DFT results

We ran r²SCAN on heavily silicon-doped ZnO (P63mc, 2.78% of the zinc replaced, 1.2×10²¹ dopant atoms/cm³) (neutral dopants on a regular lattice, r2SCAN cell of the dopant-free crystal) (remark: not checked against measurements) and found that its direction-averaged linear strain of the lattice at zero stress is 0.125 %, its c-axis lattice strain upon cell relaxation is 0.306 %, its lattice strain ε<sub>⊥c</sub> for an unconstrained cell is 0.034 %, its linear lattice strain per unit dopant concentration is 1.06 Å3 and its calculated strain-only band gap change ΔE<sub>g</sub> on doping is -0.009 eV.

We ran r2SCAN-D4/SMD//B3LYP-D4 on the aqueous cleavage of the Si-N bond of Si(NHSiH3)2(OH)-NHSiH3 (a cluster model of silicon nitride) by HF (3 further explicit waters, etchant at 1 mol/L, an alternative to the lowest path found, associative path) (remark: this method missed its lab check; ωB97M-V's Si-N barriers are far below those from measured etch rates) and found that its Gibbs energy of activation at 25 °C taken as the largest increase from the reactants or any preceding minimum is 51.6 kJ/mol.

When wurtzite GaN doped with 8.33% Fe on the cation sites (relaxed lattice parameters and positions (zero stress), one Ga<sub>44</sub>Fe<sub>4</sub>N<sub>48</sub> SQS, no configurational averaging) is calculated with r2SCAN+rVV10 (remark: not checked against measurements), the k_t² is 1.6 %.

When interstitial N<sub>2</sub> in a-InGaZnO with In:Ga:Zn = 5:1:3 (charge 0, as an N2 molecule, with N bonded to Zn at 2.24 Å, and N bonded to no metal) is calculated with r²SCAN (remark: a learned potential made the glass), the N–N bond length is 1.100 Å, the highest harmonic wavenumber of the defect with the host atoms frozen is 2317 cm-1 and the ⟨q<sub>Bader</sub>⟩ of those N atoms is -0.07 e.

When the reaction B-N + H2O → B-OH + H-N of one molecule with one B-N bond in amorphous SiBCN with 8 at.% H (Si<sub>28</sub>B<sub>24</sub>N<sub>54</sub>C<sub>8</sub>H<sub>10</sub> model) (for one 1.51 Å bond taken as typical, between an attacked B with 2 N and 1 C nearest neighbours and a leaving N with 1 B and 2 Si at 124° and 140° to the bond) is calculated with transition-state theory on r2SCAN+rVV10 (remark: not checked against measurements; the glass is a bond-switching model; no tunnelling or back reaction), the log10 of the pre-exponential factor in s⁻¹ at 25 °C, including the zero-point contribution is 14.1, the log10 of the pre-exponential factor in s⁻¹ at 400 °C, including the zero-point contribution is 13.1 and the log10 of the pre-exponential factor in s⁻¹ at 900 °C, including the zero-point contribution is 12.7.

When the reaction Si-H* + BCl3 → Si-Cl* + BHCl2 on Si(100)-(2×1) with H-Si-Si-H surface dimers (one H per dimer atom) (1.18 nm² periodic slab model) is calculated with optB88-vdW//r2SCAN+rVV10 (remark: r2SCAN+rVV10 missed its lab check on barriers), the activation energy from the adsorbed state is 0.57 eV and the ΔE<sub>TS</sub> (vs. separated reactants) is 0.20 eV.

We ran PBE0-D3(BJ)//ωB97X-D3(BJ) on the gas-phase DEA reaction SnFCl<sub>2</sub> + e⁻ → SnFCl + Cl⁻ (remark: not checked against measurements) and found that its minimum energy thermochemically required for the reaction at 0 K is -1.72 eV.

We ran B3LYP-D4/C-PCM with no outer waters on aqueous [Ce(OH)(H2O)7]²⁺ (dodecahedral, doublet) and found that its highest vibrational wavenumber in the harmonic approximation is 3869 cm-1.

We ran r2SCAN+rVV10 on isolated Cu atom on substrate-free 1H-MoS<sub>2</sub> single layer with a same-side S vacancy pair on nearest-neighbour sites of the upper face (relaxed adsorption geometry, approach from above) and found that its Bader effective charge of Cu, positive for electron loss is 0.10 e, its μ_Cu (Hirshfeld) is 0.08 μB, its spin moment of the whole cell (N↑ − N↓) is 1 μB and its minimum Cu–Mo distance is 2.57 Å.

We ran scalar-relativistic r2SCAN on an isolated system of one neutral boron atom and one neutral chromium atom (spin treatment: unrestricted, state: lowest found) and found that its number of excess majority-spin electrons at a distance of 1.4 Å is 3 and its number of excess majority-spin electrons at a distance of 1.6 Å is 5.

We ran harmonic transition-state theory on optB88-vdW//rev-vdW-DF2 on CH<sub>2</sub>C(O)O(ads) → CHC(O)O(ads) + H(ads) on the Mo(321) surface (remark: the same calculation in rev-vdW-DF2 missed its lab check on barriers) and found that its 200 °C forward rate constant, log10(k/s⁻¹) is 7.9, its 300 °C forward rate constant, log10(k/s⁻¹) is 8.8, its 400 °C forward rate constant, log10(k/s⁻¹) is 9.5 and its log10 k<sub>b</sub> (s⁻¹ per site, unit coverages) at 300 °C is 4.0.

We ran ωB97M-V//r2SCAN+rVV10 with a CCSD(T) cluster correction on the etch step (*CH2)2(*O)SiF + H2O(g) → (*CH2)(*O)SiF(OH) + *CH3 (H2O breaking the Si-C back bond; CH2 in place of two of the site's O neighbours) on hydroxylated α-cristobalite SiO<sub>2</sub>(101) with 4.9 single silanols per nm² (in-plane supercell area: 1.63 nm2) (remark: r2SCAN+rVV10 missed its lab check on barriers) and found that its activation barrier relative to the adsorbed state is 2.37 eV, its apparent activation barrier relative to the separated reactants is 1.83 eV and its reverse barrier is 2.41 eV.

When (Al, Ta)-codoped t-ZrO<sub>2</sub> (P42/nmc) with dopants on 6.25% and 6.25% of cation sites, respectively (lattice-matched to the polar phase's (001) plane under 0% biaxial strain, own minimum-energy orientation, cation disorder from a single Zr<sub>28</sub>Al<sub>2</sub>Ta<sub>2</sub>O<sub>64</sub> SQS) is calculated with r²SCAN (remark: not checked against measurements; the tetragonal cell is distorted, and is tetragonal only on average), the average high-frequency dielectric constant ε<sub>∞</sub> is 4.94.

When an N vacancy near the Si<sub>3</sub>N<sub>4</sub>/GaN interface, polar faces of GaN (5.5 Å into amorphous Si<sub>3</sub>N<sub>4</sub> from interface 1 (Ga face, (0001), of GaN), site bonded to 3 Si) is calculated with TASK (remark: one site in one model; a metastable level in HSE06; the defect moves or rebonds away from this site; the same calculation in HSE06 missed its lab check), the thermodynamic charge transition level ε(+1/0) referenced to the GaN valence band maximum is 2.77 eV.

We ran r2SCAN-D4//ωB97X-D3(BJ) on the gas-phase dissociative ionization e⁻ + NHCl2 → NCl2⁺ + H + 2 e⁻ (remark: not checked against measurements) and found that its minimum energy thermochemically required for the reaction at 0 K is 13.13 eV.

We ran HSE06 on r2SCAN geometries on an O atom (neighbours Ga at 1.88 Å (which has 4 O), In at 2.09 Å (5 O), In at 2.18 Å (5 O), In at 2.58 Å (6 O); 2.48 Å from the defect) at an O vacancy (charge +2; the missing O was bonded to 3 In; nearest metals In at 2.3 Å, In at 2.3 Å, In at 2.5 Å, In at 3.1 Å and In at 3.2 Å) in amorphous In-Ga-Zn-O (In:Ga:Zn = 10:1:1) (remark: such values missed their lab check; a learned potential made the glass) and found that its ¹⁷O QCC (C_Q) is 3.46 MHz and its η (EFG) is 0.55.

When the heterophase boundary joining fcc Rh(111) to C40-structured NbSi<sub>2</sub>(0001) (listed bottom to top, 3:1 surface-cell match, strain ≤ 1.5%, close-packed rows parallel) is calculated with GGA-PBEsol (remark: the same calculation in r2SCAN missed its lab check; an idealized interface), the work of adhesion between lower rhodium and upper NbSi<sub>2</sub> is 5.31 J/m².

When the gas-phase ion-pair formation e⁻ + BCl(NMe3) → B(NMe3)⁺ + Cl⁻ + e⁻ is calculated with r2SCAN-D4//ωB97X-D3(BJ) (remark: not checked against measurements), the minimum energy thermochemically required for the reaction at 0 K is 6.65 eV.

We ran r2SCAN+rVV10 with PBEsol's Born charges and ε∞ on perovskite (SrTiO<sub>3</sub>)_4 containing 1 substitutional Hf at Ti positions (single-domain (001) film strained to match SrRuO<sub>3</sub>, space group P4, pseudocubic frame with a ≤ b, at 0 K and constant strain) (remark: this method missed its lab check; functionals give different space groups; for one orientation of the dopants; the cell is polar, so this may be a frozen ferroelectric's response; r2SCAN+rVV10 missed a lab check of how strain shifts anatase's soft mode; omits the quantum motion that keeps real SrTiO3 non-polar) and found that its induced polarization along the film normal at E = 1 MV/cm (softer bias polarity) is 4.12 μC/cm² and its energy-storage density W at 1 MV/cm normal to the film in the softer sense is 2.17 J/cm³.

When the gas-phase dissociative ionization e⁻ + Ge(iPr)Cl3 → GeCl3 + iPr⁺ + 2 e⁻ is calculated with ωB97M-V//ωB97X-D3(BJ) (remark: not checked against measurements), the minimum energy thermochemically required for the reaction at 0 K is 10.38 eV.

We ran r2SCAN with semicore states on an O atom (bonded to 2 In and 1 Ga at 1.86 to 2.09 Å) in a-InGaZnO<sub>4</sub> at a low density of 4.75 g/cm³ (melt-quench model no. 2, without defects) (remark: such values missed their lab check; a learned potential made the glass) and found that its ¹⁷O QCC (C_Q) is 4.33 MHz.

We ran optB88-vdW//r2SCAN+rVV10 on the reaction Ru(C6H6)(chd) → Ru(chd)* + C6H6* (Ru(C6H6)(chd) = (benzene)(1,3-cyclohexadiene)ruthenium) at a full inhibitor layer of bis(dimethylamino)dimethylsilane (bound by SiMe2(NMe2)2 → SiC6H17N2* + ½ H2; 1.9 per nm²) on bare Ru(0001) (1.57 nm² cell) (remark: not checked against measurements; a higher saddle may lie on the way; an unconfirmed saddle; the inhibitors move aside, over an unknown barrier) and found that its ΔE<sub>TS</sub> (vs. separated reactants) is 0.44 eV, its activation energy from the adsorbed state is 1.34 eV and its shift of the transition-state energy by the inhibitor, inhibited less uninhibited surface, each at its best site is 2.83 eV.

We ran r2SCAN with HSE06 band edges on a tin atom occupying a gallium lattice site (Sn<sub>Ga</sub>) in CuAu-ordered Ga<sub>0.5</sub>Al<sub>0.5</sub>As (ordered alloy, under the most favorable growth conditions for the defect, Δμ_Sn = -0.14 eV and Δμ_Ga = -0.9 eV relative to the elemental phases) (remark: not checked against measurements) and found that its formation energy (charge +1, Fermi level at VBM) is -0.65 eV, its formation energy (charge -1, Fermi level at VBM) is 3.13 eV and its formation energy with the Fermi level at midgap is 0.28 eV.

When a Ga atom (neighbours O at 1.81, 1.85, 1.89 and 1.90 Å; nearest metal Zn at 3.04 Å; 3.02 Å from the defect) at interstitial H (charge +1; as a hydroxyl; nearest metals Zn at 2.3 Å, Ga at 2.5 Å, In at 2.7 Å, Zn at 2.8 Å and Ga at 3.0 Å) in amorphous In-Ga-Zn-O (In:Ga:Zn = 1:2:1) is calculated with LAK on r2SCAN geometries (remark: such values missed their lab check; a learned potential made the glass; includes a lasting rearrangement of the glass), the C_Q(⁷¹Ga) is 22.8 MHz and the η (EFG) is 0.28.

We ran ωB97M-V//ωB97X-D3(BJ) on the gas-phase dissociation TiCl3(NHtBu)⁻ → TiCl2(NHtBu) + Cl⁻ (remark: not checked against measurements) and found that its dissociation energy at 0 K is 2.73 eV.

When CO on an a-HfO<sub>2</sub> surface with an OH density of 6.7 nm⁻² (adsorbed without dissociation, 0.84/nm²) is calculated with r2SCAN+rVV10 (remark: one small patch, and a learned potential made the glass), the shortest C_ads–Hf_surf bond distance is 2.58 Å and the largest C-O bond length change, adsorbed minus free molecule is -0.001 Å.

We ran HSE on interstitial H in amorphous In-Ga-Zn oxide (In:Ga:Zn = 1:1:2) (mean over 6 sites with 2 In + 1 Zn around the hydroxyl's O) (remark: a learned potential made the glass; not checked against measurements) and found that its smallest single-jump barrier for the proton to move to another O, charge +1 is 0.66 eV.

We ran scalar-relativistic LDA on an isolated system of one neutral ruthenium atom and one neutral indium atom (lowest state found, referenced to the free atoms) (remark: not checked against measurements) and found that its energy relative to the separated atoms at R = 1.4 Å is 39.59 eV, its energy relative to the separated atoms at R = 1.5 Å is 24.83 eV, its energy relative to the separated atoms at R = 1.6 Å is 15.09 eV, its energy relative to the separated atoms at R = 1.8 Å is 4.098 eV, its energy relative to the separated atoms at R = 2 Å is -0.639 eV and its energy relative to the separated atoms at R = 2.2 Å is -2.436 eV.

When anatase TiO2 with 2 Y for Ti and 1 W for Ti in 8 formula units (lowest arrangement found, stress-free, space group P1) is calculated with GGA-PBEsol (remark: not checked against measurements; the anatase cell is partly reconstructed), the minimum Γ-point optical phonon wavenumber (24-atom cell, without LO/TO splitting) is 48 cm-1 and the Gamma-point frequency of the top optical branch (24-atom cell, nonanalytic term omitted) is 886 cm-1.

When the reaction Al(acac)2* + F* → Al vacancy + AlF(acac)2(g) at a top Al atom (originally bonded to 5 F) on AlF<sub>3</sub> in amorphous form (in-plane supercell area: 1.39 nm2) is calculated with r2SCAN+rVV10 (remark: not checked against measurements; crowded by its periodic images; one site of one small amorphous model), the E<sub>des</sub> of the etch product is 4.33 eV.

We ran rev-vdW-DF2 on Mo(NH<sub>3</sub>)Br<sub>3</sub> adsorbed on the Mo/N-terminated (001) surface of β-Mo<sub>2</sub>N (remark: some starts fell apart, so it may be short-lived) and found that its Bader net charge Q<sub>ads</sub> is -0.63 e, its adsorption-induced work function shift Δφ for a surface area of 1.08 nm² per adsorbate is -0.30 eV and its ω<sub>max</sub> of the adsorbate (harmonic) is 3395 cm-1.

When an M-phase (P21/c) Hf<sub>0.5</sub>Zr<sub>0.5</sub>O<sub>2</sub> (111) film with 5 layers of metal ions and vacuum on both sides (alternating Hf/Zr layers, coverage of 3 HCl per 49 Å² surface cell on each side) is calculated with PBEsol on r2SCAN+rVV10 geometries (remark: not checked against measurements; sensitive to the arrangement of H), the magnitude of the vacuum-level offset between the two faces is 0.79 eV.